| Compound | Space group | Functional | Result |
|---|---|---|---|
| Ba₂Pt | R3̄m, no. 166 | r2SCAN+rVV10 | square root of the c-axis mean-square displacement (MSD) of Ba at 298 K 0.161 Å; root-mean-square displacement of barium perpendicular to the c axis at 298 K 0.144 Å; square root of the c-axis mean-square displacement (MSD) of Pt at 298 K 0.181 Å; root-mean-square displacement of platinum perpendicular to the c axis at 298 K 0.138 Å |
| K2Cu2ThS4 | C2/m | r²SCAN | square root of the a-axis mean-square displacement of Th at 298 K 0.083 Å; rms displacement of Th along the b axis at 298 K 0.077 Å; square root of the c-axis mean-square displacement (MSD) of Th at 298 K 0.091 Å; square root of the a-axis mean-square displacement of S at 298 K 0.098 Å; rms displacement of S along the b axis at 298 K 0.098 Å; square root of the c-axis mean-square displacement (MSD) of S at 298 K 0.104 Å |
| MnP-type RhSb | - | r²SCAN | square root of the a-axis mean-square displacement of Rh at 298 K 0.074 Å; rms displacement of Rh along the b axis at 298 K 0.080 Å; square root of the c-axis mean-square displacement (MSD) of Rh at 298 K 0.074 Å; square root of the a-axis mean-square displacement of Sb at 298 K 0.070 Å; rms displacement of Sb along the b axis at 298 K 0.069 Å; square root of the c-axis mean-square displacement (MSD) of Sb at 298 K 0.070 Å |
| KGaPH | P3m1 | r²SCAN | square root of the c-axis mean-square displacement (MSD) of K at 298 K 0.164 Å; root-mean-square displacement of potassium perpendicular to the c axis at 298 K 0.137 Å; square root of the c-axis mean-square displacement (MSD) of Ga at 298 K 0.110 Å; root-mean-square displacement of gallium perpendicular to the c axis at 298 K 0.096 Å; square root of the c-axis mean-square displacement (MSD) of P at 298 K 0.136 Å; root-mean-square displacement of phosphorus perpendicular to the c axis at 298 K 0.087 Å |
| scandium zirconate (Sc₄Zr₃O₁₂) | P1̄, no. 2 | r²SCAN | square root of the a-axis mean-square displacement of O at 298 K 0.080 Å; rms displacement of O along the b axis at 298 K 0.080 Å; square root of the c-axis mean-square displacement (MSD) of O at 298 K 0.079 Å |
| Ca₅O₆Zn | C2/m, no. 12 | r²SCAN | square root of the a-axis mean-square displacement of O at 298 K 0.087 Å; rms displacement of O along the b axis at 298 K 0.090 Å; square root of the c-axis mean-square displacement (MSD) of O at 298 K 0.088 Å |
| MgMn2F6 | R-3 | r2SCAN+U | square root of the c-axis mean-square displacement (MSD) of Mg at 298 K 0.098 Å; root-mean-square displacement of magnesium perpendicular to the c axis at 298 K 0.127 Å; square root of the c-axis mean-square displacement (MSD) of Mn at 298 K 0.111 Å; root-mean-square displacement of manganese perpendicular to the c axis at 298 K 0.123 Å; square root of the c-axis mean-square displacement (MSD) of F at 298 K 0.124 Å; root-mean-square displacement of fluorine perpendicular to the c axis at 298 K 0.142 Å |
| NiGe(BO3)2 | R-3 | r2SCAN+U | square root of the c-axis mean-square displacement (MSD) of Ni at 298 K 0.065 Å; root-mean-square displacement of nickel perpendicular to the c axis at 298 K 0.060 Å; square root of the c-axis mean-square displacement (MSD) of Ge at 298 K 0.056 Å; root-mean-square displacement of germanium perpendicular to the c axis at 298 K 0.050 Å; square root of the c-axis mean-square displacement (MSD) of B at 298 K 0.070 Å; root-mean-square displacement of boron perpendicular to the c axis at 298 K 0.057 Å |
| CrGeO₅Y | Pbam, no. 55 | r2SCAN+U | square root of the a-axis mean-square displacement of Y at 298 K 0.063 Å; rms displacement of Y along the b axis at 298 K 0.058 Å; square root of the c-axis mean-square displacement (MSD) of Y at 298 K 0.065 Å; square root of the a-axis mean-square displacement of Cr at 298 K 0.057 Å; rms displacement of Cr along the b axis at 298 K 0.054 Å; square root of the c-axis mean-square displacement (MSD) of Cr at 298 K 0.053 Å |
| AsHgP | R3m, no. 160 | r2SCAN+rVV10 | square root of the c-axis mean-square displacement (MSD) of Hg at 298 K 0.215 Å; root-mean-square displacement of mercury perpendicular to the c axis at 298 K 0.285 Å; square root of the c-axis mean-square displacement (MSD) of As at 298 K 0.177 Å; root-mean-square displacement of arsenic perpendicular to the c axis at 298 K 0.101 Å; square root of the c-axis mean-square displacement (MSD) of P at 298 K 0.177 Å; root-mean-square displacement of phosphorus perpendicular to the c axis at 298 K 0.103 Å |
| BaNd₂NiO₅ | Immm, no. 71 | r2SCAN+U | square root of the a-axis mean-square displacement of Ni at 298 K 0.054 Å; rms displacement of Ni along the b axis at 298 K 0.096 Å; square root of the c-axis mean-square displacement (MSD) of Ni at 298 K 0.082 Å; square root of the a-axis mean-square displacement of O at 298 K 0.089 Å; rms displacement of O along the b axis at 298 K 0.109 Å; square root of the c-axis mean-square displacement (MSD) of O at 298 K 0.087 Å |
| Ho2HgO4 | C2/m | r²SCAN | square root of the a-axis mean-square displacement of Ho at 298 K 0.070 Å; rms displacement of Ho along the b axis at 298 K 0.061 Å; square root of the c-axis mean-square displacement (MSD) of Ho at 298 K 0.070 Å; square root of the a-axis mean-square displacement of Hg at 298 K 0.072 Å; rms displacement of Hg along the b axis at 298 K 0.101 Å; square root of the c-axis mean-square displacement (MSD) of Hg at 298 K 0.071 Å |
| BaLi₂MgO₈P₂ | P3̄, no. 147 | r²SCAN | square root of the c-axis mean-square displacement (MSD) of P at 298 K 0.067 Å; root-mean-square displacement of phosphorus perpendicular to the c axis at 298 K 0.062 Å; square root of the c-axis mean-square displacement (MSD) of O at 298 K 0.085 Å; root-mean-square displacement of oxygen perpendicular to the c axis at 298 K 0.082 Å |
| FeMg₃₀O₃₂Zn | P4/mmm, no. 123 | r2SCAN+U | square root of the c-axis mean-square displacement (MSD) of Mg at 298 K 0.063 Å; root-mean-square displacement of magnesium perpendicular to the c axis at 298 K 0.063 Å; square root of the c-axis mean-square displacement (MSD) of Zn at 298 K 0.066 Å; root-mean-square displacement of zinc perpendicular to the c axis at 298 K 0.067 Å; square root of the c-axis mean-square displacement (MSD) of Fe at 298 K 0.061 Å; root-mean-square displacement of iron perpendicular to the c axis at 298 K 0.059 Å |
| CuSSe₂SrY | Cmcm, no. 63 | r²SCAN | square root of the a-axis mean-square displacement of Cu at 298 K 0.130 Å; rms displacement of Cu along the b axis at 298 K 0.116 Å; square root of the c-axis mean-square displacement (MSD) of Cu at 298 K 0.108 Å; square root of the a-axis mean-square displacement of Se at 298 K 0.088 Å; rms displacement of Se along the b axis at 298 K 0.090 Å; square root of the c-axis mean-square displacement (MSD) of Se at 298 K 0.099 Å |
| B₂S₄Sr | Cccm, no. 66 | r²SCAN | square root of the a-axis mean-square displacement of S at 298 K 0.082 Å; rms displacement of S along the b axis at 298 K 0.096 Å; square root of the c-axis mean-square displacement (MSD) of S at 298 K 0.096 Å |
| BaMn₂O₃ | Immm, no. 71 | r2SCAN+U | square root of the a-axis mean-square displacement of Ba at 298 K 0.083 Å; rms displacement of Ba along the b axis at 298 K 0.094 Å; square root of the c-axis mean-square displacement (MSD) of Ba at 298 K 0.087 Å; square root of the a-axis mean-square displacement of Mn at 298 K 0.087 Å; rms displacement of Mn along the b axis at 298 K 0.078 Å; square root of the c-axis mean-square displacement (MSD) of Mn at 298 K 0.073 Å |
| orthorhombic silicon disulfide | - | r2SCAN+rVV10 | square root of the a-axis mean-square displacement of Si at 298 K 0.169 Å; rms displacement of Si along the b axis at 298 K 0.164 Å; square root of the c-axis mean-square displacement (MSD) of Si at 298 K 0.101 Å; square root of the a-axis mean-square displacement of S at 298 K 0.185 Å; rms displacement of S along the b axis at 298 K 0.182 Å; square root of the c-axis mean-square displacement (MSD) of S at 298 K 0.125 Å |
| Ge₂MgO₆Sr | C2/c, no. 15 | r²SCAN | square root of the a-axis mean-square displacement of Ge at 298 K 0.062 Å; rms displacement of Ge along the b axis at 298 K 0.069 Å; square root of the c-axis mean-square displacement (MSD) of Ge at 298 K 0.067 Å; square root of the a-axis mean-square displacement of O at 298 K 0.085 Å; rms displacement of O along the b axis at 298 K 0.086 Å; square root of the c-axis mean-square displacement (MSD) of O at 298 K 0.084 Å |
| GeO₆Te₂ | P2₁/c, no. 14 | r²SCAN | square root of the a-axis mean-square displacement of O at 298 K 0.096 Å; rms displacement of O along the b axis at 298 K 0.103 Å; square root of the c-axis mean-square displacement (MSD) of O at 298 K 0.104 Å |
| BCuSe₂ | Pna2₁, no. 33 | r²SCAN | square root of the a-axis mean-square displacement of Se at 298 K 0.076 Å; rms displacement of Se along the b axis at 298 K 0.073 Å; square root of the c-axis mean-square displacement (MSD) of Se at 298 K 0.071 Å |
| Cl₄LiV | P1̄, no. 2 | r2SCAN+U+rVV10 | square root of the a-axis mean-square displacement of Li at 298 K 0.145 Å; rms displacement of Li along the b axis at 298 K 0.150 Å; square root of the c-axis mean-square displacement (MSD) of Li at 298 K 0.197 Å; square root of the a-axis mean-square displacement of V at 298 K 0.096 Å; rms displacement of V along the b axis at 298 K 0.107 Å; square root of the c-axis mean-square displacement (MSD) of V at 298 K 0.127 Å |
| MgGaRhO4 | P4122 | r²SCAN | square root of the c-axis mean-square displacement (MSD) of O at 298 K 0.068 Å; root-mean-square displacement of oxygen perpendicular to the c axis at 298 K 0.068 Å |
| rubidium tungstate (Rb₂WO₄) | C2/m, no. 12 | r²SCAN | square root of the a-axis mean-square displacement of O at 298 K 0.161 Å; rms displacement of O along the b axis at 298 K 0.187 Å; square root of the c-axis mean-square displacement (MSD) of O at 298 K 0.161 Å |
| CuP₃Si₂ | Cc, no. 9 | r²SCAN | square root of the a-axis mean-square displacement of P at 298 K 0.075 Å; rms displacement of P along the b axis at 298 K 0.075 Å; square root of the c-axis mean-square displacement (MSD) of P at 298 K 0.076 Å |
| Lu₂O₅Zr | Cmcm, no. 63 | r²SCAN | square root of the a-axis mean-square displacement of O at 298 K 0.100 Å; rms displacement of O along the b axis at 298 K 0.076 Å; square root of the c-axis mean-square displacement (MSD) of O at 298 K 0.072 Å |
| AgCuAl2Se4 | I-42m | r²SCAN | square root of the c-axis mean-square displacement (MSD) of Se at 298 K 0.103 Å; root-mean-square displacement of selenium perpendicular to the c axis at 298 K 0.108 Å |
| Eu2H3Br | P-3m1 | r²SCAN | square root of the c-axis mean-square displacement (MSD) of Eu at 298 K 0.097 Å; root-mean-square displacement of europium perpendicular to the c axis at 298 K 0.100 Å; square root of the c-axis mean-square displacement (MSD) of H at 298 K 0.177 Å; root-mean-square displacement of hydrogen perpendicular to the c axis at 298 K 0.165 Å; square root of the c-axis mean-square displacement (MSD) of Br at 298 K 0.102 Å; root-mean-square displacement of bromine perpendicular to the c axis at 298 K 0.118 Å |
| I₅KTl₄ | Immm, no. 71 | r2SCAN+rVV10 | square root of the a-axis mean-square displacement of I at 298 K 0.178 Å; rms displacement of I along the b axis at 298 K 0.196 Å; square root of the c-axis mean-square displacement (MSD) of I at 298 K 0.183 Å |
| double perovskite La₂MnO₆Zn | - | r2SCAN+U | square root of the a-axis mean-square displacement of La at 298 K 0.072 Å; rms displacement of La along the b axis at 298 K 0.075 Å; square root of the c-axis mean-square displacement (MSD) of La at 298 K 0.073 Å; square root of the a-axis mean-square displacement of Zn at 298 K 0.070 Å; rms displacement of Zn along the b axis at 298 K 0.070 Å; square root of the c-axis mean-square displacement (MSD) of Zn at 298 K 0.073 Å |
| NZr₄ | Cmce, no. 64 | r²SCAN | square root of the a-axis mean-square displacement of Zr at 298 K 0.069 Å; rms displacement of Zr along the b axis at 298 K 0.067 Å; square root of the c-axis mean-square displacement (MSD) of Zr at 298 K 0.069 Å; square root of the a-axis mean-square displacement of N at 298 K 0.068 Å; rms displacement of N along the b axis at 298 K 0.072 Å; square root of the c-axis mean-square displacement (MSD) of N at 298 K 0.069 Å |
| Hf₅Sb₃Zn | P6₃/mcm, no. 193 | r²SCAN | square root of the c-axis mean-square displacement (MSD) of Hf at 298 K 0.068 Å; root-mean-square displacement of hafnium perpendicular to the c axis at 298 K 0.071 Å; square root of the c-axis mean-square displacement (MSD) of Zn at 298 K 0.083 Å; root-mean-square displacement of zinc perpendicular to the c axis at 298 K 0.072 Å; square root of the c-axis mean-square displacement (MSD) of Sb at 298 K 0.073 Å; root-mean-square displacement of antimony perpendicular to the c axis at 298 K 0.068 Å |